Relaxed structures from a DFT study of interstitial Fe inside the layer in free-standing monolayer InSe

They can include metastable forms and reference structures, such as a clean host or a free molecule. Learned potentials proposed many of the starting structures, and made any amorphous part.

A slab (FeIn72Se72, charge +2, net moment 4 μB), relaxed in r2SCAN+rVV10:
145
Lattice="24.0428 0 0 -12.0214 20.8217 0 0 0 21" pbc="T T F"
Se 8.03 2.322 7.835
Se 12.031 2.316 7.825
Se 16.027 2.314 7.825
Se 20.028 2.318 7.83
Se -0.011 2.359 7.833
Se 4.031 2.384 7.799
Se -2.008 5.806 7.818
Se 2.005 5.791 7.835
Se 6.023 5.816 7.818
Se 10.025 5.791 7.825
Se 14.029 5.785 7.825
Se 18.033 5.788 7.826
Se -4.001 9.257 7.824
Se 0.003 9.259 7.827
Se 4.006 9.26 7.826
Se 8.014 9.261 7.823
Se 12.022 9.252 7.825
Se 16.033 9.252 7.826
Se -5.993 12.708 7.817
Se -1.998 12.725 7.827
Se 2.004 12.725 7.826
Se 6.005 12.723 7.826
Se 10.002 12.709 7.821
Se 14.024 12.714 7.83
Se -7.98 16.16 7.833
Se -4.001 16.193 7.837
Se 0.005 16.191 7.826
Se 4.003 16.19 7.827
Se 8.003 16.188 7.833
Se 11.972 16.155 7.803
Se 9.962 19.642 7.809
Se -5.939 19.652 7.8
Se -1.969 19.66 7.819
Se 2.009 19.661 7.823
Se 5.991 19.659 7.82
Se -9.983 19.681 8.122
In 8.101 0.016 9.105
In 12.049 0.009 9.107
In 16.013 0.008 9.107
In 19.965 0.016 9.106
In 23.82 0.108 9.075
In 4.288 0.164 9.082
In 2.014 3.506 9.111
In 6.068 3.537 9.105
In 10.05 3.488 9.107
In 14.03 3.479 9.107
In 18.01 3.485 9.107
In 21.986 3.527 9.107
In 12.031 6.94 9.107
In 16.027 6.939 9.107
In -0.008 6.96 9.108
In 4.018 6.962 9.108
In 8.036 6.96 9.107
In 20.023 6.954 9.106
In -2.001 10.412 9.107
In 2.004 10.418 9.108
In 6.011 10.412 9.108
In 10.017 10.392 9.107
In 14.026 10.383 9.107
In 18.038 10.392 9.106
In 12 13.812 9.105
In 16.052 13.804 9.107
In -3.995 13.864 9.108
In 0.006 13.878 9.108
In 4.002 13.878 9.108
In 8 13.862 9.108
In 14.005 17.097 9.075
In -5.976 17.344 9.111
In -1.979 17.35 9.108
In 5.988 17.348 9.108
In 9.982 17.328 9.111
In 2.004 17.351 9.108
Fe -10.005 19.67 10.5
In 8.1 0.016 11.896
In 12.049 0.009 11.895
In 16.013 0.008 11.895
In 19.966 0.016 11.896
In 23.821 0.108 11.925
In 4.288 0.164 11.917
In 2.014 3.506 11.889
In 6.068 3.537 11.896
In 10.049 3.488 11.894
In 14.03 3.479 11.895
In 18.011 3.485 11.895
In 21.986 3.527 11.894
In 12.031 6.94 11.895
In 16.027 6.939 11.894
In -0.008 6.96 11.894
In 4.018 6.962 11.894
In 8.036 6.959 11.895
In 20.024 6.954 11.895
In -2.001 10.412 11.895
In 2.004 10.417 11.894
In 6.011 10.411 11.895
In 10.017 10.392 11.895
In 14.026 10.384 11.895
In 18.038 10.393 11.895
In 11.999 13.812 11.896
In 16.052 13.804 11.894
In -3.995 13.864 11.894
In 0.006 13.878 11.894
In 4.002 13.878 11.895
In 8 13.862 11.894
In 14.005 17.097 11.925
In -5.976 17.344 11.889
In -1.98 17.35 11.894
In 5.988 17.349 11.894
In 9.982 17.329 11.89
In 2.004 17.351 11.895
Se -9.983 19.681 12.878
Se 8.029 2.322 13.166
Se 12.031 2.316 13.176
Se 16.028 2.315 13.176
Se 20.028 2.318 13.172
Se -0.011 2.359 13.168
Se 4.031 2.383 13.201
Se -2.008 5.805 13.184
Se 2.005 5.791 13.166
Se 6.023 5.815 13.184
Se 10.025 5.79 13.176
Se 14.029 5.786 13.176
Se 18.033 5.788 13.175
Se -4.002 9.257 13.177
Se 0.003 9.258 13.175
Se 4.006 9.259 13.176
Se 8.014 9.26 13.179
Se 12.022 9.252 13.177
Se 16.033 9.252 13.175
Se -5.993 12.708 13.184
Se -1.999 12.725 13.175
Se 2.004 12.724 13.176
Se 6.005 12.722 13.176
Se 10.003 12.709 13.181
Se 14.024 12.715 13.171
Se -7.981 16.161 13.167
Se -4.002 16.193 13.165
Se 0.004 16.191 13.176
Se 4.003 16.191 13.176
Se 8.003 16.188 13.169
Se 11.973 16.156 13.197
Se 9.963 19.642 13.192
Se -5.94 19.652 13.2
Se -1.97 19.66 13.183
Se 2.009 19.661 13.179
Se 5.991 19.659 13.182

A slab (FeIn72Se72, net moment 2 μB), relaxed in r2SCAN+rVV10:
145
Lattice="24.0428 0 0 -12.0214 20.8217 0 0 0 21" pbc="T T F"
Se 10.016 19.681 7.448
Se 4.018 2.317 7.817
Se 8.018 2.313 7.831
Se 12.021 2.313 7.831
Se 16.021 2.317 7.817
Se -2.003 5.773 7.827
Se 2.005 5.782 7.829
Se 6.013 5.786 7.831
Se 10.019 5.785 7.83
Se 14.026 5.785 7.833
Se 18.033 5.781 7.832
Se -4.006 9.248 7.833
Se 0 9.249 7.832
Se 4.01 9.257 7.829
Se 8.015 9.255 7.833
Se 12.023 9.255 7.832
Se 16.028 9.256 7.831
Se -6.011 12.723 7.832
Se -2.003 12.723 7.83
Se 2.006 12.724 7.832
Se 6.017 12.731 7.832
Se 10.019 12.717 7.816
Se 14.02 12.732 7.833
Se -8.017 16.194 7.824
Se -4.008 16.195 7.833
Se 0.003 16.195 7.833
Se 4.012 16.193 7.822
Se -10.005 19.664 7.837
Se -6.013 19.665 7.836
Se -2.002 19.664 7.829
Se 2.008 19.665 7.835
Se 6.002 19.665 7.838
Se 0.014 2.302 7.86
Se 20.025 2.302 7.865
Se 8.035 16.201 7.865
Se 12.002 16.203 7.863
In 10.019 17.518 9.024
In 8.102 20.741 8.992
In 11.937 20.744 8.991
In 4.012 0.015 9.108
In 8.016 -0.001 9.106
In 12.021 -0.001 9.106
In 16.026 0.015 9.108
In -2.001 3.463 9.113
In 2.025 3.471 9.108
In 6.015 3.472 9.105
In 10.019 3.472 9.106
In 14.024 3.471 9.106
In 18.012 3.47 9.112
In -4.003 6.933 9.107
In -0.002 6.934 9.105
In 4.008 6.943 9.104
In 8.017 6.942 9.106
In 12.022 6.942 9.107
In 16.031 6.943 9.106
In -6.01 10.409 9.106
In -2.003 10.409 9.106
In 2.004 10.409 9.105
In 6.012 10.417 9.106
In 10.019 10.413 9.106
In 14.025 10.416 9.106
In -8.015 13.884 9.106
In -4.007 13.88 9.106
In 0.001 13.88 9.105
In 4.01 13.884 9.105
In 8.03 13.875 9.11
In 12.007 13.876 9.11
In -6.017 17.348 9.106
In 2.012 17.347 9.105
In 6.013 17.346 9.111
In 14.024 17.347 9.111
In -2.003 17.351 9.106
Fe 10.026 19.724 10.5
In 4.013 0.015 11.889
In 8.017 -0.001 11.89
In 12.021 -0.001 11.89
In 16.026 0.015 11.888
In 2.026 3.472 11.887
In 6.016 3.472 11.89
In 10.019 3.472 11.891
In 14.024 3.471 11.892
In 18.013 3.469 11.889
In 22.04 3.462 11.889
In -4.003 6.933 11.893
In -0.003 6.933 11.891
In 4.008 6.944 11.889
In 8.017 6.942 11.891
In 12.022 6.942 11.891
In 16.03 6.943 11.892
In -6.01 10.41 11.891
In -2.003 10.409 11.891
In 2.004 10.409 11.89
In 6.012 10.417 11.891
In 10.019 10.413 11.893
In 14.025 10.417 11.892
In -8.015 13.885 11.891
In -4.007 13.88 11.891
In 0.001 13.88 11.89
In 4.01 13.884 11.891
In 8.03 13.875 11.89
In 12.006 13.877 11.889
In -6.017 17.348 11.891
In 2.012 17.347 11.89
In 6.013 17.345 11.886
In 14.023 17.348 11.886
In -2.003 17.351 11.891
In 10.015 17.518 11.973
In 8.103 20.741 12.006
In 11.937 20.744 12.012
Se 0.016 2.304 13.138
Se 20.024 2.3 13.137
Se 8.035 16.201 13.136
Se 12.001 16.203 13.134
Se 4.018 2.318 13.178
Se 8.017 2.314 13.165
Se 12.021 2.313 13.166
Se 16.02 2.317 13.181
Se -2.002 5.773 13.172
Se 2.005 5.782 13.165
Se 6.012 5.786 13.164
Se 10.019 5.785 13.168
Se 14.026 5.785 13.165
Se 18.033 5.781 13.167
Se -4.006 9.249 13.164
Se 0 9.249 13.163
Se 4.009 9.256 13.166
Se 8.014 9.255 13.165
Se 12.023 9.255 13.166
Se 16.028 9.257 13.167
Se -6.011 12.724 13.165
Se -2.003 12.723 13.166
Se 2.005 12.723 13.164
Se 6.016 12.731 13.166
Se 10.019 12.717 13.183
Se 14.02 12.732 13.165
Se -8.017 16.194 13.173
Se -4.008 16.195 13.164
Se 0.003 16.195 13.163
Se 4.011 16.193 13.173
Se -10.005 19.665 13.162
Se -6.013 19.666 13.161
Se -2.003 19.664 13.167
Se 2.008 19.665 13.16
Se 6.001 19.664 13.158
Se 10.017 19.68 13.552

A slab (FeIn72Se72, net moment 2 μB), relaxed in r2SCAN+rVV10:
145
Lattice="24.0428 0 0 -12.0214 20.8217 0 0 0 21" pbc="T T F"
Se 10.016 19.663 7.371
Se 4.029 2.325 7.583
Se 8.02 2.314 7.611
Se 12.015 2.314 7.61
Se 16.007 2.326 7.582
Se 0.031 2.362 7.605
Se 20.004 2.362 7.607
Se -2.004 5.787 7.585
Se 2.012 5.799 7.597
Se 6.014 5.788 7.611
Se 10.018 5.784 7.613
Se 14.021 5.789 7.61
Se 18.023 5.8 7.595
Se 8.012 9.249 7.611
Se 12.024 9.248 7.611
Se -4.007 9.255 7.601
Se 0 9.254 7.601
Se 4.007 9.253 7.604
Se 16.028 9.254 7.604
Se -6.01 12.724 7.601
Se -2.003 12.724 7.599
Se 2.003 12.723 7.601
Se 6.002 12.709 7.597
Se 10.018 12.7 7.581
Se 14.034 12.709 7.597
Se 7.989 16.145 7.609
Se 12.048 16.145 7.607
Se -8.012 16.193 7.585
Se -4.006 16.193 7.601
Se -0.001 16.193 7.6
Se 4.005 16.193 7.585
Se -9.962 19.668 7.606
Se -5.993 19.664 7.596
Se -2.004 19.665 7.603
Se 1.985 19.664 7.595
Se 5.952 19.668 7.608
In 0.047 0.029 8.763
In 19.984 0.029 8.765
In 10.019 17.296 8.767
In 4.057 0.028 8.883
In 8.022 -0.001 8.886
In 12.013 -0.001 8.885
In 15.975 0.029 8.884
In -2.003 3.488 8.89
In 2.053 3.498 8.883
In 6.021 3.476 8.884
In 10.018 3.472 8.891
In 14.015 3.476 8.883
In 17.981 3.501 8.884
In -4.005 6.94 8.873
In -0.003 6.939 8.873
In 4.011 6.947 8.887
In 8.016 6.939 8.891
In 12.019 6.939 8.891
In 16.025 6.948 8.886
In -6.01 10.411 8.878
In -2.003 10.412 8.876
In 2.003 10.411 8.878
In 6.006 10.404 8.887
In 10.018 10.4 8.884
In 14.029 10.404 8.887
In 8.015 13.823 8.883
In 12.022 13.824 8.883
In -8.013 13.884 8.873
In -4.006 13.88 8.876
In -0.001 13.88 8.876
In 4.007 13.884 8.873
In -10.002 17.344 8.889
In -6.012 17.349 8.873
In -2.004 17.35 8.877
In 2.005 17.349 8.872
In 5.995 17.343 8.891
Fe 10.015 19.668 9.782
In 3.981 0.011 11.66
In 16.057 0.011 11.661
In 2 3.439 11.66
In 18.037 3.439 11.661
In 6.007 3.468 11.67
In 10.018 3.469 11.675
In 14.03 3.467 11.67
In 22.039 3.461 11.664
In -4.002 6.931 11.659
In -0.005 6.93 11.659
In 4 6.934 11.672
In 8.013 6.941 11.675
In 12.022 6.94 11.675
In 16.036 6.934 11.671
In -6.011 10.41 11.662
In -2.003 10.409 11.661
In 2.005 10.41 11.662
In 6.012 10.419 11.672
In 10.018 10.415 11.67
In 14.024 10.418 11.672
In -8.019 13.889 11.659
In -4.008 13.881 11.661
In 0.002 13.881 11.661
In 4.013 13.89 11.659
In 8.039 13.897 11.66
In 11.998 13.898 11.66
In -6.02 17.351 11.659
In -2.004 17.351 11.662
In 2.014 17.351 11.659
In 6.016 17.357 11.665
In 14.021 17.354 11.663
In -4.015 20.818 11.671
In 0.009 20.818 11.671
In 10.02 17.722 11.78
In 8.326 20.642 11.778
In 11.701 20.633 11.779
Se -0.011 2.245 12.864
Se 4.007 2.313 12.949
Se 8.012 2.311 12.945
Se 12.024 2.311 12.944
Se 16.029 2.313 12.95
Se 20.047 2.251 12.872
Se -2.003 5.777 12.939
Se 1.993 5.762 12.931
Se 6.008 5.782 12.945
Se 10.018 5.783 12.95
Se 14.028 5.782 12.945
Se 18.043 5.764 12.931
Se -4.007 9.248 12.932
Se 0.001 9.247 12.931
Se 4.006 9.253 12.941
Se 8.014 9.257 12.945
Se 12.022 9.257 12.945
Se 16.03 9.254 12.941
Se -6.015 12.726 12.932
Se -2.003 12.724 12.935
Se 2.009 12.726 12.931
Se 6.023 12.743 12.931
Se 14.013 12.743 12.931
Se -8.019 16.197 12.94
Se -4.011 16.197 12.932
Se 0.004 16.197 12.932
Se 4.012 16.197 12.94
Se 8.067 16.237 12.863
Se 11.971 16.236 12.866
Se -10.079 19.687 12.866
Se -6.032 19.665 12.932
Se -2.003 19.663 12.94
Se 2.026 19.665 12.931
Se 6.07 19.687 12.873
Se 10.018 12.724 12.951
Se 10.012 19.667 13.629

A slab (FeIn72Se72, net moment 2 μB), relaxed in r2SCAN+rVV10:
145
Lattice="24.0428 0 0 -12.0214 20.8217 0 0 0 21" pbc="T T F"
Se -0.03 2.382 7.738
Se 9.942 19.657 7.737
Se 4.001 2.346 7.795
Se 12.016 2.314 7.836
Se 16.018 2.318 7.832
Se -2.016 5.805 7.831
Se 6.014 5.795 7.829
Se 10.015 5.785 7.836
Se 14.019 5.787 7.836
Se 18.023 5.791 7.832
Se -4.006 9.256 7.835
Se 0.004 9.255 7.834
Se 4.007 9.253 7.837
Se 8.013 9.256 7.838
Se 12.019 9.256 7.836
Se 16.025 9.258 7.837
Se -5.995 12.707 7.828
Se -1.994 12.72 7.836
Se 2.009 12.722 7.838
Se 6.012 12.725 7.837
Se 10.011 12.716 7.83
Se -7.968 16.163 7.792
Se 0.009 16.189 7.836
Se 4.009 16.191 7.834
Se 11.991 16.185 7.794
Se -5.958 19.64 7.792
Se -1.98 19.659 7.827
Se 2.003 19.663 7.834
Se 5.986 19.666 7.832
Se 8.003 2.307 7.859
Se 20.026 2.32 7.857
Se 2.001 5.771 7.864
Se 14.025 12.737 7.861
Se -3.998 16.189 7.858
Se 8.025 16.203 7.864
Se -9.935 19.619 8.099
In 12.028 0.001 9.113
In 16.016 0.007 9.112
In 4.197 0.101 9.134
In 23.835 0.118 9.051
In 1.976 3.429 9.109
In -2.005 3.495 9.106
In 5.996 3.487 9.112
In 10.015 3.473 9.113
In 14.017 3.474 9.111
In 18.013 3.481 9.111
In -0.006 6.945 9.114
In 4.011 6.941 9.115
In 8.014 6.944 9.113
In 12.016 6.943 9.112
In 16.021 6.945 9.112
In 20.024 6.948 9.113
In -6.009 10.405 9.113
In -2 10.407 9.113
In 2.005 10.409 9.114
In 6.009 10.412 9.114
In 10.015 10.41 9.114
In 14.021 10.411 9.115
In -7.984 13.874 9.115
In -4 13.866 9.114
In 0.006 13.878 9.114
In 4.01 13.881 9.114
In 8.016 13.878 9.115
In 12 13.887 9.113
In 14.032 17.137 9.135
In -6.013 17.352 9.112
In -1.987 17.353 9.114
In 2.009 17.35 9.112
In 6.004 17.355 9.113
In 10.04 17.395 9.108
In -3.985 20.799 9.114
In 7.992 20.812 9.106
Fe -10.359 19.86 10.472
In 12.029 0.001 11.897
In 16.019 0.006 11.895
In 4.209 0.103 11.878
In 23.839 0.117 11.928
In 1.978 3.428 11.899
In -2 3.491 11.899
In 5.996 3.486 11.901
In 10.016 3.472 11.896
In 14.018 3.474 11.897
In 18.014 3.48 11.893
In -0.006 6.944 11.896
In 4.011 6.94 11.897
In 8.015 6.943 11.898
In 12.017 6.943 11.898
In 16.021 6.944 11.897
In 20.025 6.946 11.896
In -6.008 10.403 11.898
In -1.999 10.406 11.899
In 2.005 10.409 11.899
In 6.009 10.412 11.899
In 10.016 10.409 11.898
In 14.022 10.41 11.898
In -7.983 13.874 11.903
In -4 13.865 11.898
In 0.006 13.878 11.898
In 4.01 13.881 11.899
In 8.016 13.877 11.897
In 12 13.885 11.902
In 14.036 17.124 11.878
In -6.014 17.353 11.905
In -1.986 17.353 11.898
In 2.01 17.35 11.898
In 6.006 17.355 11.896
In 10.042 17.394 11.898
In -3.987 20.797 11.902
In 7.999 20.808 11.9
Se -9.942 19.621 12.87
Se 20.028 2.318 13.145
Se 2.001 5.769 13.146
Se 8.027 16.204 13.146
Se 4 2.346 13.218
Se 8.005 2.307 13.152
Se 12.018 2.314 13.173
Se 16.02 2.317 13.175
Se -2.015 5.8 13.176
Se 6.015 5.795 13.183
Se 10.016 5.784 13.175
Se 14.02 5.786 13.173
Se 18.024 5.789 13.175
Se -4.005 9.253 13.175
Se 0.004 9.253 13.177
Se 4.007 9.252 13.176
Se 8.013 9.255 13.174
Se 12.02 9.255 13.176
Se 16.026 9.256 13.174
Se -5.993 12.705 13.186
Se -1.994 12.718 13.176
Se 2.009 12.722 13.174
Se 6.012 12.725 13.176
Se 10.01 12.715 13.183
Se 14.026 12.735 13.153
Se -7.965 16.161 13.229
Se -3.997 16.188 13.154
Se 0.01 16.19 13.176
Se 4.01 16.193 13.177
Se 11.989 16.184 13.219
Se -5.958 19.638 13.23
Se -1.979 19.66 13.185
Se 2.005 19.664 13.175
Se 5.991 19.667 13.175
Se -0.026 2.371 13.262
Se 9.955 19.657 13.263

A slab (FeIn72Se72, net moment 4 μB), relaxed in r2SCAN+rVV10:
145
Lattice="24.0428 0 0 -12.0214 20.8217 0 0 0 21" pbc="T T F"
Se 4.013 2.314 7.542
Se 16.022 2.315 7.542
Se 2.004 5.789 7.548
Se 10.018 5.783 7.55
Se 18.032 5.788 7.549
Se 4.003 9.25 7.548
Se 16.032 9.25 7.549
Se 8.012 9.252 7.545
Se 12.023 9.251 7.544
Se -6.004 12.721 7.548
Se 1.997 12.721 7.548
Se 5.996 12.71 7.537
Se 10.018 12.721 7.532
Se 14.039 12.71 7.538
Se 3.994 16.193 7.549
Se 7.965 16.175 7.503
Se 12.068 16.177 7.505
Se -0.003 2.336 7.559
Se 8.016 2.313 7.554
Se 12.02 2.312 7.554
Se 20.037 2.33 7.567
Se -2.005 5.786 7.551
Se 6.011 5.784 7.551
Se 14.025 5.784 7.552
Se -4.006 9.253 7.551
Se -0.002 9.253 7.551
Se -2.004 12.723 7.553
Se -8.004 16.193 7.551
Se -4.004 16.193 7.553
Se -0.005 16.193 7.553
Se 10.019 19.618 7.58
Se -9.998 19.655 7.568
Se -6.001 19.663 7.55
Se -2.003 19.664 7.555
Se 1.994 19.663 7.551
Se 5.992 19.657 7.575
In 4.031 0.008 8.829
In 8.019 0 8.832
In 12.017 0 8.832
In 16.003 0.01 8.831
In 19.963 0.04 8.849
In -2.003 3.488 8.849
In 2.022 3.481 8.825
In 6.014 3.472 8.827
In 10.018 3.472 8.829
In 14.022 3.472 8.827
In 18.013 3.481 8.827
In -4.007 6.943 8.829
In 0 6.942 8.828
In 4.008 6.942 8.828
In 8.015 6.942 8.825
In 12.02 6.942 8.825
In 16.027 6.941 8.828
In -6.01 10.41 8.826
In -2.004 10.41 8.829
In 2.002 10.409 8.826
In 6.007 10.405 8.823
In 10.018 10.41 8.814
In 14.028 10.404 8.823
In -8.008 13.876 8.821
In -4.006 13.88 8.829
In -0.001 13.88 8.829
In 4.001 13.876 8.82
In 8.003 13.871 8.799
In 12.032 13.872 8.8
In -6.005 17.349 8.83
In -2.004 17.35 8.831
In 1.996 17.349 8.83
In 6.002 17.329 8.834
In 14.031 17.332 8.834
In 0.084 0.05 8.85
In 10.016 17.146 8.864
Fe 10.03 19.625 10.097
In 4.001 0.008 11.61
In 8.012 -0.001 11.617
In 12.024 -0.001 11.618
In 16.034 0.01 11.611
In -2.002 3.47 11.628
In 2.007 3.458 11.607
In 6.011 3.471 11.612
In 10.018 3.472 11.614
In 14.025 3.471 11.613
In 18.028 3.459 11.609
In -4.008 6.939 11.614
In 0.001 6.939 11.613
In 4.006 6.94 11.613
In 8.015 6.944 11.61
In 12.02 6.944 11.61
In 16.03 6.94 11.613
In -6.012 10.411 11.611
In -2.004 10.41 11.614
In 2.005 10.411 11.61
In 6.013 10.417 11.608
In 10.018 10.414 11.599
In 14.023 10.416 11.608
In -8.015 13.879 11.606
In -4.008 13.881 11.614
In 0.001 13.881 11.614
In 4.009 13.88 11.605
In 8.028 13.901 11.583
In 12.008 13.901 11.584
In 6.018 17.345 11.615
In 14.018 17.346 11.615
In -6.011 17.353 11.614
In -2.004 17.351 11.616
In 2.004 17.353 11.614
In 10.023 17.549 11.826
In 8.176 20.722 11.81
In 11.861 20.717 11.816
Se 0.003 2.311 12.885
Se 4.009 2.315 12.892
Se 8.014 2.315 12.888
Se 12.021 2.315 12.889
Se 16.026 2.316 12.894
Se 20.033 2.313 12.884
Se -2.003 5.788 12.893
Se 2.003 5.776 12.883
Se 6.012 5.785 12.885
Se 10.018 5.787 12.886
Se 14.023 5.786 12.886
Se 18.033 5.777 12.884
Se -4.009 9.253 12.887
Se 0.002 9.253 12.887
Se 4.01 9.256 12.885
Se 8.017 9.259 12.88
Se 12.018 9.259 12.881
Se 16.026 9.256 12.885
Se -6.013 12.723 12.886
Se -2.003 12.724 12.888
Se 2.007 12.724 12.885
Se 6.024 12.736 12.87
Se 10.018 12.732 12.864
Se 14.013 12.735 12.87
Se -8.013 16.191 12.883
Se -4.008 16.194 12.889
Se 0.001 16.194 12.89
Se 4.006 16.191 12.884
Se 8.016 16.195 12.891
Se 12.023 16.194 12.896
Se -10.014 19.658 12.886
Se -6.018 19.667 12.888
Se -2.004 19.665 12.891
Se 2.01 19.666 12.889
Se 6.009 19.659 12.88
Se 10.01 19.712 13.497

A slab (FeIn72Se72, charge +1, net moment 3 μB), relaxed in r2SCAN+rVV10:
145
Lattice="24.0428 0 0 -12.0214 20.8217 0 0 0 21" pbc="T T F"
Se 4.014 2.333 7.822
Se 8.017 2.311 7.838
Se 12.02 2.314 7.827
Se 16.017 2.318 7.827
Se 20.017 2.325 7.84
Se -0.033 2.393 7.77
Se -2.017 5.812 7.824
Se 2.004 5.777 7.846
Se 6.016 5.795 7.822
Se 10.017 5.786 7.828
Se 14.02 5.788 7.828
Se 18.023 5.793 7.827
Se -4.005 9.26 7.825
Se 0.005 9.255 7.828
Se 4.008 9.254 7.829
Se 8.013 9.255 7.828
Se 12.02 9.255 7.828
Se 16.028 9.257 7.828
Se -5.994 12.71 7.822
Se -1.993 12.72 7.828
Se 2.009 12.722 7.828
Se 6.012 12.724 7.828
Se 10.012 12.716 7.822
Se 14.029 12.725 7.838
Se -7.967 16.16 7.796
Se -3.993 16.187 7.84
Se 0.01 16.189 7.828
Se 4.009 16.191 7.827
Se 8.02 16.199 7.844
Se 12.008 16.181 7.821
Se -5.957 19.643 7.797
Se -1.982 19.658 7.822
Se 2 19.661 7.824
Se 5.98 19.663 7.823
Se 9.933 19.655 7.772
Se -9.983 19.645 8.052
In 23.814 0.133 9.007
In 12.032 0.004 9.107
In 16.004 0.009 9.107
In 19.97 0.012 9.105
In 4.181 0.065 9.102
In 1.997 3.466 9.108
In 6.032 3.499 9.105
In 10.027 3.477 9.107
In 14.016 3.478 9.107
In 18.002 3.489 9.108
In 21.998 3.522 9.105
In 4.016 6.948 9.108
In 8.021 6.947 9.106
In 12.02 6.943 9.107
In 16.018 6.946 9.107
In -0.004 6.952 9.108
In 20.017 6.958 9.108
In -2 10.409 9.107
In 2.007 10.412 9.107
In 6.011 10.411 9.106
In 10.016 10.403 9.107
In 14.024 10.401 9.107
In 18.034 10.402 9.107
In -7.988 13.848 9.105
In -3.994 13.866 9.108
In 0.009 13.877 9.107
In 4.008 13.878 9.107
In 8.012 13.871 9.107
In 12.008 13.851 9.105
In 14.057 17.169 9.102
In -5.991 17.34 9.106
In -1.983 17.348 9.107
In 2.008 17.35 9.106
In 6 17.351 9.107
In 10.018 17.358 9.106
In -3.964 20.817 9.104
Fe -10.373 19.875 10.499
In 12.031 0.004 11.892
In 16.005 0.008 11.892
In 19.971 0.011 11.895
In 4.181 0.065 11.895
In 1.997 3.466 11.892
In 6.032 3.499 11.893
In 10.027 3.477 11.892
In 14.016 3.478 11.893
In 18.002 3.489 11.892
In 21.998 3.521 11.896
In 4.016 6.948 11.892
In 8.021 6.947 11.893
In 12.02 6.943 11.893
In 16.018 6.946 11.893
In -0.004 6.952 11.892
In 20.017 6.958 11.893
In -2 10.409 11.893
In 2.007 10.412 11.892
In 6.011 10.411 11.893
In 10.016 10.403 11.893
In 14.024 10.401 11.893
In 18.034 10.402 11.893
In -7.988 13.849 11.894
In -3.994 13.866 11.892
In 0.009 13.877 11.892
In 4.008 13.878 11.892
In 8.013 13.871 11.891
In 12.008 13.851 11.893
In 14.056 17.169 11.894
In -5.991 17.341 11.893
In -1.983 17.348 11.892
In 2.008 17.35 11.893
In 6 17.351 11.891
In 10.018 17.359 11.891
In -3.964 20.817 11.894
In 23.815 0.134 11.992
Se -9.984 19.646 12.946
Se 4.014 2.333 13.176
Se 8.016 2.311 13.161
Se 12.02 2.314 13.172
Se 16.017 2.317 13.173
Se 20.017 2.325 13.16
Se -0.033 2.393 13.23
Se -2.016 5.812 13.176
Se 2.004 5.777 13.153
Se 6.016 5.794 13.177
Se 10.017 5.786 13.171
Se 14.02 5.788 13.172
Se 18.023 5.793 13.173
Se -4.005 9.26 13.175
Se 0.005 9.255 13.172
Se 4.008 9.254 13.171
Se 8.013 9.255 13.172
Se 12.02 9.255 13.172
Se 16.028 9.257 13.172
Se -5.994 12.711 13.177
Se -1.993 12.72 13.172
Se 2.009 12.722 13.171
Se 6.012 12.725 13.171
Se 10.012 12.717 13.176
Se 14.029 12.726 13.161
Se -7.968 16.161 13.202
Se -3.993 16.188 13.16
Se 0.01 16.189 13.172
Se 4.01 16.191 13.171
Se 8.021 16.199 13.154
Se 12.008 16.182 13.177
Se -5.957 19.643 13.201
Se -1.982 19.659 13.177
Se 2 19.661 13.175
Se 5.981 19.663 13.175
Se 9.934 19.655 13.226
